First-principles data

rev-vdW-DF2 predicts that adsorbed COOH on ε-TaN(10-11) (N termination) has a q_Bader(ads) of -1.13 e, a work function change upon adsorption at one adsorbate per 1.12 nm² of 0.19 eV and a highest-frequency harmonic mode of the adsorbate of 3343 cm^-1.
RPBE on r2SCAN+rVV10 geometries predicts that one Bi atom on free-standing graphene with a six-atom hole (one ring) whose 6 rim atoms are replaced by O (remark: not checked against measurements; the top is a crossing of two electronic states) has a through-sheet diffusion barrier from where the atom lands of 1.72 eV.
r2SCAN+rVV10 predicts that the reaction OH* + ethanedithiol → C2H5S2* + H2O (ethanedithiol = 1,2-ethanedithiol) on amorphous Al2O3 with 7.2 OH per 100 Å² of surface (1.11 nm² cell) (remark: one patch of a glass that a learned potential made; the slab has a lower form) has an Al–S bond length of the newly formed bond in the product of 2.24 Å.
transition-state theory on ωB97M-V//r2SCAN+rVV10 with a CCSD(T) cluster correction predicts that the etch step (*O)3Si(CH3) + HF(g) → (*O)3SiF + CH4(g) (HF replacing CH3) on amorphous SiO2 with 4.1 Si-CH3 per nm² (at a site where one Si atom starts bonded to O at 1.62, O at 1.64, O at 1.67, C at 1.85 Å, 1.45 nm² cell) (remark: r2SCAN+rVV10 missed its lab check on barriers; may include the release of crowding strain; one patch of a glass that a learned potential made; one site of one small amorphous model) has a base-10 logarithm of the forward rate per unoccupied site in s⁻¹, from the gas at 1 Torr, 25 °C of -25.3, a base-10 logarithm of the forward rate per unoccupied site in s⁻¹, from the gas at 1 Torr, 250 °C of -13.5, a base-10 logarithm of the forward rate per unoccupied site in s⁻¹, from the gas at 1 Torr, 600 °C of -7.2, a log10 of the rate coefficient in s⁻¹ for crossing the activation barrier from the adsorbed state, 25 °C of -21.6, a log10 of the rate coefficient in s⁻¹ for crossing the activation barrier from the adsorbed state, 250 °C of -7.4 and a log10 of the rate coefficient in s⁻¹ for crossing the activation barrier from the adsorbed state, 600 °C of 0.1.
transition-state theory on r2SCAN+rVV10 predicts that the reaction Si2H6(g) → Si2H5* + H* (dissociative adsorption) at the two atoms of one dimer (bare Si and bare Si) on clean Si(001)-(2×1) surface, εxx = εyy = +3.0% (2.51 nm² cell) (remark: this method missed its lab check on barriers) has a log10 of the rate in s⁻¹ per unoccupied site for gas-phase reactant at 1 Torr crossing the barrier at 400 °C of 4.6, a log10 of the rate in s⁻¹ per unoccupied site for gas-phase reactant at 1 Torr crossing the barrier at 600 °C of 3.9, a log10 of the rate in s⁻¹ per unoccupied site for gas-phase reactant at 1 Torr crossing the barrier at 800 °C of 3.5, a log10 of the rate in s⁻¹ per unoccupied site for gas-phase reactant at 1 Torr crossing the barrier at 1000 °C of 3.3, a lg(k/s⁻¹), adsorbed state → TS, at 400 °C of 11.0 and a lg(k/s⁻¹), adsorbed state → TS, at 600 °C of 11.2.
r2SCAN-D4//ωB97X-D3(BJ) gives the gas-phase ion-pair formation e⁻ + Ge(OH)(acac) → Ge(OH)⁺ + acac⁻ + e⁻ (acac: acetylacetonato) (remark: not checked against measurements) a thermochemical threshold at 0 K of 8.31 eV.
CCSD(T)//ωB97X-D3(BJ) predicts that the homogeneous gas reaction in which Pt(CH3)2 oxidatively adds SiH2Cl2 to afford Pt(SiH2Cl)(CH3)2Cl (remark: the same calculation in ωB97M-V missed its lab check on activation energies; its basis overbinds saddles with such heavy atoms, so the barrier is probably too low) has an enthalpy of the singlet transition state for step 2 of 2 relative to the separated reactants at 298 K of -54.0 kJ mol⁻¹.
HSE06 gives C adatom on free-standing monolayer 2H-MoSe2 (remark: the same atoms are lower as another defect; such sites, shapes and spins missed their lab check) an overall spin moment when the charge is +2 of 0.0 Bohr magnetons, a separation between the C atom and its closest neighbour, Se, for q = +2 of 1.94 Å, a C atom height h relative to the outer atomic plane of the sheet at charge +2 of 0.23 Å, a Bader charge of the C atom in charge state +2 of -0.84 e, an overall spin moment when the charge is +1 of 1 Bohr magnetons and a separation between the C atom and its closest neighbour, Se, for q = +1 of 1.92 Å.
r2SCAN predicts that LaTe2 (Pma2) (axes b < a < c) (remark: without dispersion, so weakly bound layers or chains may lie too far apart) has a cell length a of 9.239 Å, a cell parameter along the b axis of 4.576 Å and a lattice parameter c of 9.258 Å.
rev-vdW-DF2 predicts that CCF2_ads on iridium (111) (remark: this method missed its lab check) has a formation energy w.r.t. CH4(g) + HF(g) + H2(g) of 2.97 eV.
RPBE + transition-state theory with r2SCAN vibrations gives the Al self-interstitial (Al_i) in orthorhombic NiAl3 (Pnma, no. 62) (remark: the same calculation in r2SCAN missed its lab check on diffusion in compounds; its lowest form is Al on Ni's site plus Ni interstitial) a log10(D_defect,c / cm² s⁻¹) at 300 °C of -6.4.
transition-state theory on r2SCAN+rVV10 gives the reaction Sr-O + H2O → Sr-OH + H-O of one molecule with one Sr-O bond in SrTiO3 with an amorphous structure (at one 2.41 Å bond picked for a low product, with the attacked Sr bonded to 7 O, and the leaving O to 1 Ti and 3 Sr at angles of 98°, 112° and 116° to the bond) (remark: not checked against measurements; a learned potential made the glass; other bonds change too; may be several orders of magnitude too high; the search is unsure in glasses with a metal; the attacked bond doesn't fully break; no tunnelling or back reaction) a log10(k/s⁻¹) at 25 °C, with the molecule already next to the bond of 3.7 and a log10(r/s⁻¹) for the per-bond rate r at 25 °C and an equilibrium gas pressure of 1 bar of 3.7.